Calculated properties

[PET-OMat-S (machine-learned potential)] Al2Ga2SbAs3 (Pmm2): Debye temperature ΘD from the average sound velocity = 318.6 K
[PET-OMat-S (machine-learned potential)] Ca2PdPt3 (R-3m): Debye temperature ΘD from the average sound velocity = 260.5 K
[GGA-PBEsol] Cs2Li2ZrSe4 (C222): Debye temperature ΘD from the average sound velocity = 170.7 K
[GGA-PBEsol] lanthanum indate (Imma): Debye temperature ΘD from the average sound velocity = 362.2 K
[GGA-PBEsol] La2Co2Al (Immm): Debye temperature ΘD from the average sound velocity = 160.5 K
[GGA-PBEsol] Pd3PtAg2S6 (P-3m1): Debye temperature ΘD from the average sound velocity = 221.5 K
[BEEF-vdW] Cs2GeCl5I (I4mm): Debye temperature ΘD from the average sound velocity = 123.1 K
[GGA-PBEsol] VPdGeSi (Pmn21): Debye temperature ΘD from the average sound velocity = 386.8 K
[GGA-PBEsol] Ba3OS2 (P-3m1): Debye temperature ΘD from the average sound velocity = 245.6 K
[PET-OMAD-S (machine-learned potential)] AlGaV2O8 (C2/m): Debye temperature ΘD from the average sound velocity = 585.8 K
[HISS] V3C2N (Immm): Debye temperature ΘD from the average sound velocity = 1013 K
[PET-OMat-S+D3(BJ) (machine-learned potential)] Al3PAs2 (Pmm2): Debye temperature ΘD from the average sound velocity = 418.5 K
[PET-OMat-S+D3(BJ) (machine-learned potential)] barium triselenide (C2/m): Debye temperature ΘD from the average sound velocity = 214.4 K
[MACE-MPA-0 (machine-learned potential)] Ga6N2P2SbAs (P1): Debye temperature ΘD from the average sound velocity = 318.5 K
[GGA-PBEsol] TaNiB4 (Cmmm): Debye temperature ΘD from the average sound velocity = 614.8 K
[GGA-PBEsol] Mg2SnSiP4 (I-4): Debye temperature ΘD from the average sound velocity = 370.0 K